DFT results

formula & symmetry & system & functional & remark & result \\
\hline
clean Ru(0001) surface & - & bis(ethylcyclopentadienyl)ruthenium adsorbed on a full inhibitor layer of 3-hexyne (bound by hexyne → C6H9* + ½ H2; 3.2 per nm²), less one molecule per cell,, surface cell area 1.57 nm² & r2SCAN+rVV10 & not checked against measurements & molecular adsorption energy (negative if bound) -0.76 eV \\
α-quartz SiO2 & P3221 & Ge on Si's site next to interstitial O, charge +2, spin 1, about C1 symmetry, nucleus: Si with 4 O at 1.55 to 1.93 Å, 2.77 Å from the atom with the most spin & HSE06 & the isotropic part lacks core polarization & principal ²⁹Si hyperfine value (smallest in size) -5.43 MHz; principal ²⁹Si hyperfine value (middle in size) -5.62 MHz; principal ²⁹Si hyperfine value (largest in size) -13.4 MHz \\
adlayer of atomic O on Si-terminated MnP-type RhSi(011) (axes b < a < c) & - & supercell area of 1.58 nm² & rev-vdW-DF2 & not checked against measurements & mean formation energy per adsorbate (0.6 per nm², against O2(g)) -2.28 eV \\
a-HfO$_{2}$ with an OH site density of 6.7 sites/nm² & - & reaction O-H* + HfCp(NMe2)3 → O-Hf(C5H5)(NMe2)2* + HNMe2 (HfCp(NMe2)3 = (cyclopentadienyl)tris(dimethylamido)hafnium) at a full inhibitor layer of benzenethiol (bound by PhSH + OH* → C6H5S* + H2O; 4.2 per nm²), surface cell area 1.19 nm² & optB88-vdW//r2SCAN+rVV10 & not checked against measurements; a higher saddle may lie on the way; a surface atom is drawn up, over an unknown barrier; an unconfirmed saddle; one patch of a glass that a learned potential made & transition-state energy (relative to the separated reactants) 2.20 eV; activation barrier (from the adsorbed state) 3.26 eV; shift of the transition-state energy by the inhibitor (inhibited less uninhibited surface, each at its best site) 3.94 eV \\
Pca2_1 Hf$_{0.5}$Zr$_{0.5}$O$_{2}$ (111) slab in vacuum (5 cation layers) & - & polar axis c, Hf and Zr in alternate planes, with 1 × (3 O replaced by 2 N) on each face per 45 Å² cell & r2SCAN+rVV10 & not checked against measurements & change from the bulk in the spacing between cation layers 1 and 2 (counted from the polarization's positive face) -3.4 %; change from the bulk in the spacing between cation layers 2 and 3 (counted from the polarization's positive face) 1.6 %; change from the bulk in the spacing between cation layers 3 and 4 (counted from the polarization's positive face) 0.9 %; change from the bulk in the spacing between cation layers 4 and 5 (counted from the polarization's positive face) -2.9 % \\
β-Si$_{3}$N$_{4}$(0001) surface terminated with 6.0 OH nm⁻² and 6.0 NH nm⁻² & - & reaction O-H* + Hf(MeCp)2Me2 → O-Hf(MeCp)2Me* + CH4 (Hf(MeCp)2Me2 = dimethylbis(methylcyclopentadienyl)hafnium), surface cell area 1.50 nm² & r2SCAN+rVV10 & this method missed its lab check on barriers; the slab has a lower form & activation barrier (from the adsorbed state) 0.53 eV; transition-state energy (relative to the separated reactants) -0.27 eV \\
Si(111) with one H on each top Si atom & - & etch step (*Si)GeCl3 + Cl2(g) → *SiCl + GeCl4(g) (Cl2 breaking the last Ge-Si back bond), 1.15 nm² supercell & ωB97M-V//r2SCAN+rVV10 & not checked against measurements & adsorption energy before reaction (negative if bound) -0.30 eV; reaction energy (from the separated reactants to the separated products) -2.54 eV \\
the reaction CH3OH* → CH3* + OH* on Ir(111) precovered with 13.6 F per nm² & - & 1.03 nm² cell & harmonic transition-state theory on rev-vdW-DF2 & this method missed its lab check on clean surfaces' barriers; only an estimate, as no saddle converged & log10 of the forward rate constant in s⁻¹ (200 °C) -0.1; log10 of the forward rate constant in s⁻¹ (300 °C) 2.1; log10 of the forward rate constant in s⁻¹ (400 °C) 3.6; log10 of the backward rate constant in s⁻¹ (300 °C, per site at unit coverages) 6.7 \\
3C-carborundum & F-43m, #216 & La$_{\mathrm{C}}$ defect, dopant-favourable growth limit, (Δμ_La, Δμ_C) = (-1.03, -0.01) eV with respect to the elements & r2SCAN with HSE06 band edges & not converged with the cell's size; not checked against measurements & formation energy with Fermi level at valence band top (charge +1) 10.93 eV; formation energy with Fermi level at valence band top (charge 0) 12.83 eV \\
monoclinic indium gallium zinc oxide & P2/m, #10 & (Zn$_{\mathrm{Ga}}$–Hf$_{\mathrm{In}}$) defect complex, Ga and Zn ordered in rows, charge 0, on the In site with 6 O at 2.17 to 2.23 Å, atom: O with 3 Zn at 1.96 to 2.00 Å and 1 Hf at 2.22 Å, 2.0 Å from the defect & r2SCAN ΔSCF & such values missed their lab check & core-level O 1s binding-energy shift (relative to the same site in the perfect crystal) -0.46 eV; core-level O 1s binding-energy shift (relative to the mean over O's sites in the perfect crystal) -0.39 eV; initial-state part of the O 1s shift (relative to the same site in the perfect crystal) -0.39 eV; final-state (screening) part of the O 1s shift (relative to the same site in the perfect crystal) -0.07 eV \\
aqueous-phase reaction of HF, aided by H$_{3}$O⁺, with the silicon nitride model compound Si(OH)$_{3}$-NHSiF$_{3}$ to break the Si–N bond & - & associative mechanism, 3 additional explicit waters, preformed etchant complex at 1 mol/L & ωB97M-V/SMD//B3LYP-D4 & this method missed its lab check; in ωB97M-V/SMD it lies below a neighboring minimum, so is no barrier from that side & Gibbs energy of the second transition state relative to the separated reactants (H transfer, 25 °C) 30.8 kJ/mol \\
wurtzite Ga$_{0.67}$Sc$_{0.33}$N(0001) sandwiched between short-circuited Mo-terminated MoN(0001) electrodes & - & 8 cation planes thick, ordered alloy with zigzag chains of the rarer cation, NiAs-type MoN strained to fit the film, single domain, planes counted from the interface that the polarization points away from & r2SCAN+rVV10 & not checked against measurements; an interface reacted & out-of-plane polar cation-anion offset in cation plane 7 0.63 Å; out-of-plane polar cation-anion offset in cation plane 8 -1.41 Å \\
Al3Zr & I4/mmm & Co on Zr's site, D023 structure & RPBE + defect scattering theory & not checked against measurements; it's magnetic in only some functionals & residual resistivity in the dilute limit (averaged over directions) 62.2 μΩ cm per at.% \\
H2O/2OH defect from one additional water molecule in amorphous In-Ga-Zn-O (cation composition 10:1:1) & - & at a site beside a void where it rests at charge 0 as two hydroxyls, with O bonded to In at 2.18 Å, In at 2.29 Å, In at 2.45 Å, and O bonded to Zn at 2.07 Å, In at 2.29 Å, In at 2.44 Å, Fermi level at the conduction band minimum, against water vapour & r2SCAN & a learned potential made the glass; not checked against measurements, and a related check on crystals missed; without dispersion; one site in one model; includes a lasting rearrangement of the glass & formation energy (charge 0) -1.52 eV \\
the gas-phase oxidative addition Mo(CH2CHCH2)Cp(CO) + HI → MoH(CH2CHCH2)CpI(CO) & - & - & PBE0-D3(BJ)//ωB97X-D3(BJ) & the same calculation in ωB97M-V missed its lab check on transition metals' reaction enthalpies & reaction enthalpy at 298 K -137.3 kJ/mol \\
a-In–Ga–Zn–O with cation ratio In:Ga:Zn = 4:1:1 & - & O atom (neighbours Zn at 2.04 Å (which has 4 O), In at 2.09 Å (5 O), Ga at 2.11 Å (5 O), In at 2.16 Å (6 O); 2.79 Å from the defect) at interstitial H (charge -1; as H on metal; nearest metals In at 1.9 Å, In at 2.1 Å, In at 2.9 Å, In at 3.0 Å and Zn at 3.4 Å) & r2SCAN ΔSCF & not checked against measurements; a learned potential made the glass; usually not the lowest form at this charge; without the cell's charged background, about 0.2 eV higher per unit of positive charge & core-level O 1s binding-energy shift (relative to its element's mean in the defect-free film) -0.23 eV \\
bare TiN(100) & - & MoCl5 adsorbed on a full inhibitor layer of thiophene (bound by thiophene → C4H3S* + ½ H2; 3.9 per nm²), 1.78 nm² cell & transition-state theory on r2SCAN+rVV10 & not checked against measurements; with estimated vibrations & Arrhenius activation energy of molecular desorption (400 °C) 2.80 eV; log10 of the prefactor of molecular desorption in s⁻¹ (400 °C) 18.7; log10 of the rate constant of molecular desorption in s⁻¹ (250 °C) -8.3; log10 of the rate constant of molecular desorption in s⁻¹ (400 °C) -2.2; log10 of the rate constant of molecular desorption in s⁻¹ (550 °C) 1.6 \\
Ga$_{2}$O$_{3}$ in the amorphous phase & - & O atom (neighbours Ga at 1.84 Å (which has 4 O), Ga at 1.87 Å (4 O), Ga at 2.08 Å (5 O); 3.33 Å from the defect) at an O vacancy (charge +2; the missing O was bonded to 3 Ga; nearest metals Ga at 2.2 Å, Ga at 2.3 Å, Ga at 2.7 Å, Ga at 3.3 Å and Ga at 3.8 Å) & LAK on r2SCAN geometries & such values missed their lab check; a learned potential made the glass & quadrupole coupling C_Q of ¹⁷O 5.02 MHz; field-gradient asymmetry η 0.43 \\
the reaction CH3CHCHC* → CH2CHCHC* + H* on Si-terminated TiSi(210) (axes b < c < a) & - & - & rev-vdW-DF2 & this method missed its lab check & activation barrier from the adsorbed reactant 0.94 eV \\
gaseous AlH(OMe) & - & name: hydrido(methoxo)aluminium & ωB97M-V//ωB97X-D3(BJ) & - & change in the cation's energy on relaxing from the neutral's geometry -0.94 eV; change in the anion's energy on relaxing from the neutral's geometry -0.36 eV \\
R-stacked bilayer BN switching from Ab Bc to Ab Ca stacking by interlayer sliding & - & biaxially strained by -4%, stacking written from the bottom layer up, anion sites capitalized & rev-vdW-DF2 & not checked against measurements; sensitive to the choice of valence shells & interlayer binding energy 21.04 meV/Å²; sliding barrier 3.52 meV per unit cell; sliding barrier per area 0.700 meV/Å²; peak interlayer shear stress 250 MPa \\
non-crystalline In-Zn oxide of metal composition In:Zn = 1:5 & - & O atom (bonded to 4 Zn; 2.21 Å from the defect) at an O vacancy holding two H (charge +2; as one H on metal and a hydroxyl; the missing O was bonded to 1 In and 3 Zn; nearest metals Zn at 1.9 Å, Zn at 2.2 Å, In at 2.3 Å, Zn at 2.8 Å and Zn at 3.1 Å) & r2SCAN & not checked against measurements; a learned potential made the glass; without the cell's charged background, about 0.2 eV higher per unit of positive charge; with the core hole its sign may differ & initial-state O 1s binding-energy shift (relative to its element's mean in the defect-free film) -0.31 eV; initial-state O 1s binding-energy shift (relative to the same atom without the defect) 0.09 eV \\
Zn-Ti co-doped wurtzite AlN with 16.7% Zn and 16.7% Ti on the cation sites & - & (0001) film, equibiaxial strain -3%, one SQS realization, cell contents Al$_{32}$Zn$_{8}$Ti$_{8}$N$_{48}$ & r2SCAN & not checked against measurements & lattice constant a 3.073 Å; lattice constant c 5.152 Å \\
Al$_{2}$SiO$_{5}$ glass & - & one H2 molecule, passing through a ring of 3 Al, 3 Si and 6 O at one periodic cell's bottleneck, centred 1.82 Å from the nearest atom of the undisturbed structure, closest contact 2.24 Å between H of the gas and O of the glass & PBE0-D3(BJ) on r2SCAN+rVV10 geometries & not checked against measurements; a learned potential made the glass; bonds of the glass change & barrier to permeation (highest point of the easiest path through the glass, relative to the free gas) 1.03 eV; barrier to diffusion (highest point of the easiest path through the glass, relative to the lowest site) 1.25 eV \\
wurtzite GaN & P63mc & Al on Ga's site next to a vacancy of Ga, charge -2, spin 1/2, about C1 symmetry, nucleus: Al with 4 N at 1.80 to 1.92 Å, part of the defect, 3.88 Å from the atom with the most spin & HSE06 & - & quadrupole coupling eQVzz/h of ²⁷Al -9.31 MHz; field-gradient asymmetry η 0.07; net spin on the atom (in its Voronoi cell) -0.001 electrons \\
the gas-phase addition MoOCl4 + HCl → Mo(OH)Cl5 & - & - & r2SCAN-D4//ωB97X-D3(BJ) & not checked against measurements & reaction enthalpy at 298 K 57.0 kJ/mol \\
*CH$_{2}$C(O)CC(CH)O + *O → *CH$_{2}$C(O)CC(C)O + *OH on Mo(110) & - & - & rev-vdW-DF2 & this method missed its lab check & activation barrier from the separately adsorbed reactants 1.33 eV \\
gas-phase reaction HfCl4 + SiF(OSiH3)3 → HfCl3F + SiCl(OSiH3)3 & - & second reactant: a molecular model of a fluoride; surface modeled: silica & ωB97M-V//ωB97X-D3(BJ) & another of the model's groups binds in the highest saddle, which may lie too low & Eckart tunneling factor at the highest transition state (100 °C) 1; Eckart tunneling factor at the highest transition state (200 °C) 1; Eckart tunneling factor at the highest transition state (300 °C) 1; Eckart tunneling factor at the highest transition state (400 °C) 1 \\
hydroxylated MgO(111), with 13.1 bridging OH per nm² & - & band of the bend of OH bonded to three Mg (the lower in wavenumber of 2 such; 2 modes per cell) at the reacting site after the step O-H* + HfCl4 → O-HfCl3* + HCl, 0.9 nm² cell & r2SCAN+rVV10 & such values missed their lab check in r2SCAN+rVV10; the product may have lower forms; less sure, as it couples to atoms that were held & harmonic wavenumber of the band's lowest mode 684 cm-1; harmonic wavenumber of the band's highest mode 692 cm-1 \\
(111) twin boundary of NiSi with the MnP structure & - & - & PBEsol + Landauer transport & the same calculation in r2SCAN missed its lab check on pure metals' clean boundaries & specific resistance 1.47 fΩ m²; mean electron reflection probability 47.7 %; Landauer conductance per area 0.3250 ×10¹⁵ S/m² \\
the gas-phase reaction WBr5 + H2 → WHBr4 + HBr & - & - & transition-state theory on ωB97M(2)//ωB97M-V & not checked against measurements; spin-orbit coupling is treated only roughly & log10 of the rate per molecule in s⁻¹ under 100 Pa of the co-reactant (200 °C) -6.8; log10 of the rate per molecule in s⁻¹ under 100 Pa of the co-reactant (300 °C) -5.0; log10 of the rate per molecule in s⁻¹ under 100 Pa of the co-reactant (400 °C) -3.8 \\
indium monophosphide & - & V$_{\mathrm{P}}$ defect, overall spin moment 0 μB when the defect charge is +1, 1 μB when it is 0 & HSE06 & one charge is never the lowest (negative U) & transition level above valence band (+1/0) 1.22 eV; transition level below conduction band (+1/0) 0.13 eV \\